{"formula": "MoLa3O6", "sg": "R-3", "case": "neutral O vacancy defect (next to 1 Mo), relative to the pure elements, supercell of 40 atoms", "xc": "GGA-PBEsol", "remark": "not the ground state", "E_form [eV]": 5.9}
{"formula": "Ti2TaMoAl8", "sg": "Pm", "xc": "r²SCAN", "electronic density of states near the Fermi level (within about 0.4 eV) [states/eV per atom]": 0.494}
{"formula": "SnCr4Se8", "sg": "R-3m", "case": "neutral Cr vacancy defect (site 1 of 2), relative to the pure elements, supercell of 26 atoms", "xc": "GGA-PBEsol", "E_form [eV]": 0.7}
{"formula": "Sn2SrTe3", "sg": "P-3m1", "case": "neutral antisite Te on the Sn sublattice, 24-atom supercell", "xc": "HSE", "calculated largest gap near EF [eV]": 0.245, "calculated electronic gap between occupied and empty levels [eV]": 0.000}
{"formula": "ZrLa2SrO6", "sg": "R3", "case": "vanadium dopant on a Zr site, sublattice concentration 1/4", "xc": "r²SCAN+D3(BJ)-ATM", "ΔE_sub [eV]": 3.8}
{"formula": "Hf2AlN", "sg": "R-3m", "case": "(11-20) surface, 9.5 Å film", "xc": "HISS", "calculated E_gap [eV]": 0.0}
{"formula": "fluorite-type Al2Au", "case": "Zr dopant on an Al site, sublattice concentration 1/32", "xc": "r²SCAN", "lattice parameter a [angstrom]": 6.034, "mean dopant-site bond length (CN = 4) [angstrom]": 2.700, "lattice volume change on a per-atom basis [%]": 1.202}
{"formula": "HfS", "sg": "I4_1md", "xc": "HSE", "calculated Eg (direct) [eV]": 0.444}